Calculated properties

We ran r²SCAN ΔSCF on r²SCAN+rVV10 geometries on a surface Mg atom (bonded to 5 O, and to O of the adsorbate; 0.1 Å above the adsorbate-free surface's top heavy atom) beside intact adsorbed MeOH on clean MgO(100) (at a coverage of 0.71/nm²) and found that its Mg 2p3/2 relative binding energy (substrate line set to zero) is 0.58 eV, its initial-state contribution to the substrate-referenced magnesium 2p3/2 binding-energy shift is 0.34 eV and its Mg 2p3/2 core-level shift from the substrate line (final-state part only) is 0.24 eV.